Calculated properties

compound  space group  system  method  density of states within about 0.4 eV of the Fermi energy [states/eV per atom]
Ag3 As1 Se4  No. 215  neutral Ag antisite on the As site, cell size N_atoms = 32  DFT-r2SCAN  0.509